Computed values

| Crystal | System | Functional | Remark | in-plane IR intensity per cell (x + y) [km/mol] |
|---|---|---|---|---|
| (OH + H)/Si(100)-(2×1) with one pair on every dimer and all pairs oriented alike along the row | band of the antisymmetric C-H stretch of CH3 bonded to N (the higher in wavenumber of 2 such; 2 modes per cell) at the reacting site after the step O-H* + Hf(NEtMe)4 → O-Hf(NEtMe)3* + HNEtMe, cell area 1.2 nm² | DFT (PBEsol) | not checked against measurements; the product may have lower forms; rough, from few k-points | 52 |